DFT results

compound  symmetry  case  functional  result
SnMgN2  I-42d, no. 122  -  r2SCAN  lattice constant a 4.828 Å; lattice constant c 9.566 Å
Au  -  substitutional W dopant, 1 out of 27  PET-OMat-S (machine-learned potential)  substitution energy 2.14 eV